Computed values

Q: What does MACE-MPA-0 (machine-learned potential) give for an O dopant on a N site (O_N) in w-boron nitride (P63mc) (1 out of 18)?
A: The energy of substitution is -0.6 eV.

Task: estimate the RPBE result for a S dopant on a Se site (S_Se) in rhombohedral NaInSe2 (R-3m) (1 out of 14) (remark: doubtful: it includes the strain energy of another functional's geometry).
Answer: energy of substitution -0.1 eV

Q: What does DFT-PBE give for P substituting for Se (site 1 of 3) in Cd4Se3Te (P3m1) (under +2.4% of biaxial strain in the (0001) plane, 1 in 12)?
A: The energy of substitution is 2.1 eV.

Q: What does DFT-PBEsol give for an Al dopant on a Si site (Al_Si) in monoclinic YScSi2O7 (C2) (1 out of 6)?
A: The energy of substitution is 2.7 eV.

Q: What does DFT-r2SCAN give for As substituting for N (site 1 of 2) in TaNbN (P31m) (1 in 9)?
A: The energy of substitution is 5.2 eV.

Q: What does DFT-r2SCAN give for a Fe dopant on a Co site (Fe_Co) (site 1 of 2) in hexagonal LiCo2 (P63/mmc) (1 out of 24) (remark: doubtful: it includes the strain energy of another functional's geometry)?
A: The energy of substitution is 0.0 eV.

Q: What does DFT-PBE give for a Ge dopant on a Si site (Ge_Si) (next to 1 Nb, 5 Pt and 2 Si) in orthorhombic NbPt2Si3 (Pmc21) (1 out of 12) (remark: doubtful: it includes the strain energy of another functional's geometry)?
A: The energy of substitution is 0.5 eV.

Q: What does PET-OMAD-S (machine-learned potential) give for a Pb dopant on an Al site (Pb_Al) (next to 1 As and 3 P) in orthorhombic Al4P3As (Amm2) (1 out of 16)?
A: The energy of substitution is 2.0 eV.

Q: What does DFT-PBEsol give for P substituting for O (site 2 of 3) in TiSi3O8 (Immm) (1 in 24)?
A: The energy of substitution is 8.8 eV.

Q: What does DFT (LDA) give for a Ti dopant on a W site (Ti_W) (site 2 of 2) in trigonal WMoN2 (P3m1) (1 out of 8) (remark: doubtful: it includes the strain energy of another functional's geometry)?
A: The energy of substitution is -3.0 eV.

Q: What does DFT-PBE give for an Al dopant on a Si site (Al_Si) (4-fold site) in trigonal Si2CGe (P3m1) (1 out of 18) (remark: doubtful: it includes the strain energy of another functional's geometry)?
A: The energy of substitution is -0.2 eV.

Task: estimate the SevenNet-l3i5 (machine-learned potential) result for a Te dopant on a Se site (Te_Se) (next to 3 Pt) in trigonal Sn2PtS4Se2 (P3m1) (1 out of 8) (remark: doubtful: it includes the strain energy of another functional's geometry).
Answer: energy of substitution 0.2 eV

Task: estimate the DFT-PBEsol result for Ga substituting for Si (site 1 of 2) in WMoSi2C4 (P3m1) (1 in 8).
Answer: energy of substitution 1.7 eV

Q: What does PET-MAD-S 1.6+D3(BJ) (machine-learned potential) give for Te substituting for As in SrZn2As2 (P-3m1) (1 in 12)?
A: The energy of substitution is 0.0 eV.

Task: estimate the DFT-PBEsol result for an As dopant on a C site (As_C) (site 5 of 6) in trigonal TaSiC2 (P3m1) (1 out of 18).
Answer: energy of substitution 0.9 eV

Q: What does DFT-r2SCAN give for an In dopant on a Cd site (In_Cd) (site 2 of 2) in monoclinic Cd2SeSO8 (Pm) (1 out of 4) (remark: doubtful: it includes the strain energy of another functional's geometry)?
A: The energy of substitution is 0.9 eV.

Q: What does MACE-MPA-0+D3(BJ) (machine-learned potential) give for an In dopant on a Sn site (In_Sn) in tetragonal copper zinc tin sulphide (Cu2ZnSnS4) (I-42m) (1 out of 4)?
A: The energy of substitution is -0.3 eV.

Task: estimate the r2SCAN+D3(BJ) result for a La dopant on a Sr site (La_Sr) in tetragonal SrCaTi2O6 (I-42m) (1 out of 4).
Answer: energy of substitution -1.1 eV

Q: What does r2SCAN+D3(BJ) give for an In dopant on a Ga site (In_Ga) (site 2 of 2) in orthorhombic Ga3AlP4 (Amm2) (1 out of 12) (remark: doubtful: it includes the strain energy of another functional's geometry)?
A: The energy of substitution is 0.4 eV.

Q: What does MACE-MPA-0 (machine-learned potential) give for a Zn dopant on a Mg site (Zn_Mg) (8-fold site) in rhombohedral Li4Mg3Cd (R-3m) (1 out of 12)?
A: The energy of substitution is -0.1 eV.

Task: estimate the PET-OMat-S (machine-learned potential) result for an As dopant on a Si site (As_Si) in cubic Li2MgSi (P-43m) (1 out of 8).
Answer: energy of substitution -0.9 eV

Q: What does DFT-PBE give for a Cd dopant on a Ga site (Cd_Ga) in trigonal Al2InGa3Sb6 (P31m) (1 out of 9) (remark: doubtful: it includes the strain energy of another functional's geometry)?
A: The energy of substitution is 0.5 eV.

Task: estimate the DFT-PBEsol result for a F dopant on an O site (F_O) (site 6 of 6) in trigonal MgZnO2 (P3m1) (1 out of 18) (remark: doubtful).
Answer: energy of substitution 0.4 eV

Q: What does DFT (LDA) give for a Br dopant on a Se site (Br_Se) (site 1 of 2) in trigonal Bi3Te2Se (P3m1) (1 out of 6) (remark: doubtful: it includes the strain energy of another functional's geometry)?
A: The energy of substitution is -0.3 eV.

Q: What does DFT (LDA) give for a Sn dopant on a Ti site (Sn_Ti) in tetragonal ZrTi2N3 (I4/mmm) (1 out of 10) (remark: doubtful: it includes the strain energy of another functional's geometry)?
A: The energy of substitution is 6.7 eV.

Q: What does MACE-MPA-0 (machine-learned potential) give for a Pt dopant on an Au site (Pt_Au) in CaF2-type AuIn2 (1 out of 8)?
A: The energy of substitution is -0.8 eV.

Q: What does optB86b-vdW give for a Sc dopant on a Hf site (Sc_Hf) in AlB2-type hafnium diboride (1 out of 8) (remark: doubtful: it includes the strain energy of another functional's geometry)?
A: The energy of substitution is 0.1 eV.

Q: What does DFT-r2SCAN give for a W dopant on a Ta site (W_Ta) (next to 4 Nb and 4 Ta) in cubic Ta3Nb (Fm-3m) (1 out of 24)?
A: The energy of substitution is -0.2 eV.

Task: estimate the DFT-PBE result for a Zr dopant on a Ta site (Zr_Ta) in A15 Ta3Sn (1 out of 24).
Answer: energy of substitution -0.1 eV

Q: What does PET-OMat-S+D3(BJ) (machine-learned potential) give for a Sb dopant on a Se site (Sb_Se) in hexagonal MoSSe (P-6m2) (1 out of 8)?
A: The energy of substitution is 1.6 eV.

Q: What does DFT-PBEsol give for an I dopant on a Br site (I_Br) in orthorhombic LiH2OBr (Cmcm) (1 out of 8)?
A: The energy of substitution is 0.7 eV.

Q: What does PET-MAD-S 1.6 (machine-learned potential) give for In substituting for Sb in La4Sb3 (I-43d) (1 in 12)?
A: The energy of substitution is 1.7 eV.